Simulation summary

Calculations on Ca2Ag2MnNi7 [Pm] with DFT (PBEsol) yield a magnetic moment of 0.3 μB per atom.
With SevenNet-l3i5 (machine-learned potential), we obtain for TiCo6Ge5 [Cmmm] (remark: doubtful: it relaxed to a cell whose proportions differ from the given one's by over 8%) a lowest optical phonon at the zone centre (negative if imaginary) of 66.52 cm⁻¹.
With HSEsol, we obtain for ordered MgZr0.5Ti0.5O3 [R3] (biaxial ε_∥ = +3%, (11-20) plane) a theoretical smallest direct gap of 5.258 eV and a median energy of the optical transitions of 8.966 eV.
Calculations on ordered Ta0.5Nb0.5Ir5 [C2/m] with r2SCAN+SOC yield a density of states within about 0.4 eV of the Fermi level of 0.635 states/eV per atom.
Calculations on ZrTiCrC [P-6m2] with SevenNet-l3i5 (machine-learned potential) (remark: doubtful: it relaxed to a cell whose proportions differ from the given one's by over 8%) yield a formation energy of -0.2 eV per atom.
With DFT (r2SCAN), we obtain for MgBe3Se4 [P-43m] (biaxial ε_∥ = +1.5%, (001) plane) a volume of 20 Å³ per atom.
Calculations on BaAg2As2 [I4/mmm] with LAK yield a density of states within about 0.2 eV of the Fermi level of 0.299 states/eV per atom.
Calculations on AlIn2GaN4 [I-4] with TASK yield a theoretical band gap of 1.9 eV.
Calculations on Al3AsS3 [Cm] with DFT (r2SCAN) yield a volume of 22 Å³ per atom.
Calculations on AgSeO2F [P21/m] with DFT (PBEsol) (remark: doubtful) yield a hole mass (harmonic mean over directions) of 1.995 m_e.
Calculations on Hf3WO8 [P-4m2] with DFT (r2SCAN) yield a lattice constant a of 3.556 Å, a lattice constant c of 10.13 Å, a density of 10.98 g/cm³ and a mean distance to the nearest neighbour of 2.056 Å.
Calculations on Nb3Al [P4/mmm] with DFT (r2SCAN) yield a density of states within about 0.2 eV of the Fermi level of 0.639 states/eV per atom.
Calculations on Au2Pt7 [P-31m] with r2SCAN+rVV10 yield a density of states within about 0.2 eV of the Fermi level of 1.212 states/eV per atom.
Calculations on BeSn2ZnTe4 [C2/m] (-2% biaxial strain in the (001) plane) with DFT (PBEsol) yield a density of states within about 0.2 eV of the Fermi level of 0.286 states/eV per atom, an energy relative to the unstrained cell of 5.132 meV/atom and a mean in-plane stress, positive in tension of -1.662 GPa.
With GLLB-SC, we obtain for β-tridymite silicon(IV) oxide (+3.6% [1-100]/[0001] shear strain) (remark: doubtful) a hole mass (harmonic mean over directions) of 1.784 m_e.
Calculations on CoI3 [C2/m] ([010] axis strained by +1.6%, remaining dimensions unchanged) with rev-vdW-DF2 (remark: doubtful) yield a hole mass (harmonic mean over directions) of 1.513 m_e.